When Mg6SnO8 (Fm-3m) is calculated with DD-RSH-CAM, the calculated width of the largest electronic gap close to EF is 7.607 eV and the calculated gap between the highest occupied and lowest unoccupied levels is 7.607 eV.